First-principles data

## uncovered (100) face of copper, surface Cu atom (bonded to 8 Cu, and to Si of the adsorbate; level with the adsorbate-free surface's top heavy atom; one of 2 alike) beside reacted Si2Cl6 (split into Cl5Si2 (on Cu) and Cl (on Cu)), surface coverage 0.99 nm⁻²
r²SCAN on r²SCAN+rVV10 geometries results
remark: other products may be lower
Bader charge of Cu (ground state): -0.03 e
Bader charge of Cu (with the core hole, counting its charge): 0.45 e
range of the initial-state Cu 2p3/2 shifts over the like atoms (highest less lowest): 0.28 eV